DFT results

With r²SCAN+rVV10, we obtain for MgSb2O6 (P42/mnm) a B_0 of 192 GPa.
Calculations on CsPt5Ga8 (P-3m1) with r2SCAN yield a B_0 of 78 GPa.
With r2SCAN, we obtain for ZrNb2N3 (P6_3/mmc) a B_0 of 303 GPa.
Calculations on LiMg2AlTe4 (I-42m) with r2SCAN yield a B_0 of 33 GPa.
Calculations on Zn6Ga10Ge9N26 (P3) with r2SCAN yield a B_0 of 181 GPa.
With r2SCAN, we obtain for Hf3As3Te (I-43m) a B_0 of 86 GPa.
With r2SCAN, we obtain for CdBe4Te5 (Pmn2_1) a B_0 of 54 GPa.
With r2SCAN, we obtain for Zr3N2 (Fddd) a B_0 of 192 GPa.
Calculations on Hf5Ta3W4C12 (C2/m) with r2SCAN yield a B_0 of 319 GPa.
Calculations on Zn3Ga7Ge3N13 (P6_3) with r2SCAN yield a B_0 of 187 GPa.
With r²SCAN+rVV10, we obtain for Mg3In4 (Cmmm) a B_0 of 49 GPa.
Calculations on Ag2MgGeO4 (C2/m) with r2SCAN yield a B_0 of 141 GPa.
Calculations on Ag8MnIn7Te12Se3I (P1) with r²SCAN+rVV10 yield a B_0 of 43 GPa.
Calculations on Ge2SiN4 (P2_1/m) with r2SCAN yield a B_0 of 217 GPa.
With r²SCAN+U, we obtain for CuMg12Ni4ScO18 (P4/nmm) a B_0 of 173 GPa.
Calculations on ZnTaNbO6 (P2_12_12) with r2SCAN yield a B_0 of 163 GPa.
With r2SCAN, we obtain for ScAl7O12 (Pc) a B_0 of 242 GPa.
Calculations on K2TaVN4 (Pbca) with r2SCAN yield a B_0 of 60 GPa.
Calculations on ScAlO3 perovskite with r2SCAN yield a B_0 of 228 GPa. Experiment gives it a bulk modulus of 218 GPa (GdFeO3-type perovskite, isothermal, from high-pressure compression).
Calculations on KTlIn2Ta3WO12 (P-1) with r2SCAN yield a B_0 of 146 GPa.
With r²SCAN+rVV10, we obtain for β-RhBi2 a B_0 of 47 GPa.
With r2SCAN, we obtain for Co2TiSi (P63/mmc) a B_0 of 184 GPa.
With r2SCAN, we obtain for willemite (Zn2SiO4) a B_0 of 138 GPa.
With r2SCAN, we obtain for Ti2ClF7 (C2/c) a B_0 of 6 GPa.